Simulation summary

a PdCa2H4(100) slab (I4/mmm) (film 3.5 angstroms in thickness) was studied in r2SCAN, where its specific surface energy equals 0.64 J/m2.
The (100) surface of LaRu2Ge2 (I4/mmm) (6.4 Å film) was studied in HSE06 (remark: doubtful: it includes the strain energy of another functional's geometry), where its specific surface energy equals 2.00 J/m2.
Within PET-OMat-S (machine-learned potential), VAl2O5 (Cmcm) is found to have a volume per atom of 10.4 Å³ per atom.
GaAl4NP4 (Imm2) was studied in PET-MAD-S 1.6 (machine-learned potential), where its shear modulus (VRH average) equals 56.32 GPa, its polycrystalline Young's modulus (Hill) equals 139.9 GPa, its highest Γ-point phonon frequency of the simulation cell equals 673.0 cm-1, its enthalpy of mixing ΔH_mix from the Imm2 end members Ga5NP4 and Al5NP4 equals 22.96 meV per atom, its Poisson's ratio (Hill) equals 0.242 and its HV (empirical estimate) equals 8.504 GPa.